- lead orthogermanate (Pmc21, #26): GGA-PBEsol (remark: doubtful) hole eff. mass (directional harmonic avg.) 0.967 m₀
- H3OBr (R3m): r2SCAN+rVV10 (remark: doubtful: it relaxed to a cell whose proportions differ from the given one's by over 8%) hole eff. mass (directional harmonic avg.) 1.213 m₀
- H3CdSI3 (P1): r2SCAN+D3(BJ) (remark: doubtful) hole eff. mass (directional harmonic avg.) 0.942 m₀
- ZnAlAsS (R3m): N12 hole eff. mass (directional harmonic avg.) 0.282 m₀
- CuBi3O6 (P2/m): r2SCAN+D4 (remark: doubtful) hole eff. mass (directional harmonic avg.) 2.248 m₀
- potassium metatantalate (Amm2, #38): GLLB-SC (remark: doubtful) hole eff. mass (directional harmonic avg.) 1.714 m₀
- Ba2MgS2I2 (I4/mmm): vdW-DF3-opt1 hole eff. mass (directional harmonic avg.) 0.885 m₀
- In6TeS3Se2 (Cm, #8), isolated sheet, 1-layer-thick film: r2SCAN+D3(BJ) hole eff. mass (directional harmonic avg.) 0.291 m₀
- Ge2SnF8 (C2/m, #12): r2SCAN+rVV10 hole eff. mass (directional harmonic avg.) 1.911 m₀
- Be2In4SiGeN8 (Amm2, #38): GGA-PBEsol hole eff. mass (directional harmonic avg.) 0.325 m₀, mixing energy relative to BeIn2SiN4 and BeIn2GeN4 in the I-42m structure 3.092 meV atom⁻¹
- MnSn2O2Cl2 (C2/m, #12): vdW-DF-cx (remark: not the ground state) hole eff. mass (directional harmonic avg.) 1.692 m₀, largest local magnetic moment (spin contribution) 4.526 μB
- Mg4SnGeO8 (F-43m): TM hole eff. mass (directional harmonic avg.) 0.843 m₀